{"formula": "Rh₃IrS₆", "sg": "P1̄", "xc": "r2SCAN+rVV10", "magnetization M [μB per atom]": 0.0}
{"formula": "CaMg30TiO32", "sg": "P4/mmm", "xc": "r2SCAN+U", "magnetization M [μB per atom]": 0.0}
{"formula": "SrCaZnP₂", "sg": "Cmc2₁", "xc": "r2SCAN", "magnetization M [μB per atom]": 0.0}
{"formula": "CdSnIrO₆", "sg": "P312", "xc": "r2SCAN", "remark": "the magnetic order is undecided", "magnetization M [μB per atom]": 0.0}